1. ZrO2 with the monoclinic P21/c structure, Ba acceptors on 6.25% of the cation sublattice, O-site vacancies (3.12%) providing charge compensation, epitaxially strained to the (001) plane of the polar phase at -2% biaxial strain, in its own lowest-energy orientation, single Zr30Ba2O62 SQS: HSE06 on r2SCAN+rVV10 geometries (remark: not checked against measurements) highest filled level relative to the polar Pca21 film's (aligned at the anions) -0.13 eV, lowest empty level relative to the polar Pca21 film's (aligned at the anions) -0.05 eV
2. antipolar Pbca phase of ZrO2 with 12.5% Ce substitution on the cation sublattice, epitaxially strained to the (111) plane of the polar phase at +2% biaxial strain, in its own lowest-energy orientation, single Zr28Ce4O64 SQS: HSE06 on r2SCAN+rVV10 geometries (remark: not checked against measurements) highest filled level relative to the polar Pca21 film's (aligned at the anions) -0.04 eV, lowest empty level relative to the polar Pca21 film's (aligned at the anions) 0.01 eV
3. antipolar orthorhombic (Pbca) HfO2 with Ba on 6.25% of the cation sites and compensating vacancies on 3.12% of the O sites, clamped to the polar phase's (001) plane at -2% biaxial strain, in its own lowest orientation, one quasi-random Hf30Ba2O62 cell: HSE06 on r2SCAN+rVV10 geometries (remark: not checked against measurements) highest filled level relative to the polar Pca21 film's (aligned at the anions) -0.20 eV, lowest empty level relative to the polar Pca21 film's (aligned at the anions) 0.03 eV
4. HfO2 with the monoclinic P21/c structure, Y acceptors on 12.5% of the cation sublattice, O-site vacancies (3.12%) providing charge compensation, epitaxially strained to the (001) plane of the polar phase at +2% biaxial strain, in its own lowest-energy orientation, single Hf28Y4O62 SQS: HSE06 on r2SCAN+rVV10 geometries (remark: not checked against measurements) highest filled level relative to the polar Pca21 film's (aligned at the anions) 0.04 eV, lowest empty level relative to the polar Pca21 film's (aligned at the anions) -0.05 eV
5. Hf0.5Zr0.5O2 with the monoclinic P21/c structure, Al acceptors on 12.5% of the cation sublattice, O-site vacancies (3.12%) providing charge compensation, epitaxially strained to the (001) plane of the polar phase at 0% biaxial strain, in its own lowest-energy orientation, single Hf14Zr14Al4O62 SQS: HSE06 on r2SCAN+rVV10 geometries (remark: not checked against measurements; a more distorted form of the stress-free polar phase is lower) highest filled level relative to the polar Pca21 film's (aligned at the anions) 0.04 eV, lowest empty level relative to the polar Pca21 film's (aligned at the anions) 0.51 eV
6. tetragonal (P42/nmc) ZrO2 with Mg on 6.25% of the cation sites and compensating vacancies on 3.12% of the O sites, clamped to the polar phase's (001) plane at 0% biaxial strain, in its own lowest orientation, one quasi-random Zr30Mg2O62 cell: HSE06 on r2SCAN+rVV10 geometries (remark: not checked against measurements; the polar phase is strongly distorted) highest filled level relative to the polar Pca21 film's (aligned at the anions) -0.18 eV, lowest empty level relative to the polar Pca21 film's (aligned at the anions) 0.00 eV
7. HfO2 with the monoclinic P21/c structure, Gd acceptors on 12.5% of the cation sublattice, O-site vacancies (3.12%) providing charge compensation, epitaxially strained to the (001) plane of the polar phase at -2% biaxial strain, in its own lowest-energy orientation, single Hf28Gd4O62 SQS: HSE06 on r2SCAN+rVV10 geometries (remark: not checked against measurements; 4f levels left out) highest filled level relative to the polar Pca21 film's (aligned at the anions) -0.10 eV, lowest empty level relative to the polar Pca21 film's (aligned at the anions) -0.18 eV
8. polar orthorhombic (Pca21) HfO2, ε_xx = ε_yy = +3% referred to the polar phase's (101) plane, this phase's own lowest-energy orientation: HSE06 on r2SCAN+rVV10 geometries (remark: not checked against measurements) highest filled level relative to the polar Pca21 film's (aligned at the anions) 0.00 eV, lowest empty level relative to the polar Pca21 film's (aligned at the anions) 0.00 eV
9. non-polar orthorhombic (Pbcn) Hf0.5Zr0.5O2, clamped to the polar phase's (101) plane at +2% biaxial strain, in its own lowest orientation, one quasi-random Hf16Zr16O64 cell: HSE06 on r2SCAN+rVV10 geometries (remark: not checked against measurements) highest filled level relative to the polar Pca21 film's (aligned at the anions) -0.39 eV, lowest empty level relative to the polar Pca21 film's (aligned at the anions) 0.39 eV
10. antipolar Pbca phase of Hf0.5Zr0.5O2 with 12.5% Ti substitution on the cation sublattice, epitaxially strained to the (111) plane of the polar phase at -2% biaxial strain, in its own lowest-energy orientation, single Hf14Zr14Ti4O64 SQS: HSE06 on r2SCAN+rVV10 geometries (remark: not checked against measurements) highest filled level relative to the polar Pca21 film's (aligned at the anions) -0.13 eV, lowest empty level relative to the polar Pca21 film's (aligned at the anions) -0.14 eV
11. neodymium-doped ZrO2 in the polar Pca2_1 phase, Nd on 6.25% of cation sites with compensating V_O on 1.56% of O sites, epitaxially strained to the (001) plane of the polar phase at 0% biaxial strain, in its own lowest-energy orientation, single Zr30Nd2O63 SQS: HSE06 on r2SCAN+rVV10 geometries (remark: not checked against measurements; 4f levels left out) highest filled level relative to the polar Pca21 film's (aligned at the anions) 0.00 eV, lowest empty level relative to the polar Pca21 film's (aligned at the anions) 0.00 eV
12. Pbcn-phase HfO2 with Ti substituting 6.25% of the cations, epitaxially strained to the (001) plane of the polar phase at +2% biaxial strain, in its own lowest-energy orientation, single Hf30Ti2O64 SQS: HSE06 on r2SCAN+rVV10 geometries (remark: not checked against measurements) highest filled level relative to the polar Pca21 film's (aligned at the anions) -0.08 eV, lowest empty level relative to the polar Pca21 film's (aligned at the anions) -0.05 eV
13. monoclinic (P21/c) HfO2 with Sc on 6.25% of the cation sites and compensating vacancies on 1.56% of the O sites, clamped to the polar phase's (001) plane at -2% biaxial strain, in its own lowest orientation, one quasi-random Hf30Sc2O63 cell: HSE06 on r2SCAN+rVV10 geometries (remark: not checked against measurements) highest filled level relative to the polar Pca21 film's (aligned at the anions) -0.14 eV, lowest empty level relative to the polar Pca21 film's (aligned at the anions) 0.10 eV